Simulation summary

compound, space group, case, theory, result
LaCoPdP₂, P4/nmm, -, LDA, density of states within about 0.2 eV of the Fermi energy 0.451 states/eV per atom
CsAcS₂(112̄0) surface, R3m, 8.8 Å thick, mBEEF, ionization potential (IP) 4.37 eV
Li3CeSb2, P-3m1, "(10-10) surface, 11.8 Å film", PBEsol, specific surface energy 1.01 J/m2
Pd₇InSb₂(100) surface, I4/mmm, 6.0 Å thick, optB88-vdW, work function 4.55 eV